According to PET-MAD-S 1.6 (machine-learned potential), LiInC<sub>12</sub> (#191) has a lowest zone-centre optic mode frequency (negative when imaginary) of -30.98 1/cm.